{"formula": "1T-tantalum disulfide", "case": "Se replacing S (Se_S), 1 of 18 replaced", "xc": "PBE+D3(BJ)", "density of states within about 0.4 eV of the Fermi energy [states/eV per atom]": 0.435}
{"formula": "InAlS3(11-20) slab", "sg": "R3c", "case": "slab thickness = 6.3 Å", "xc": "DFT (PBE)", "E_vac − E_CBM [eV]": 4.77}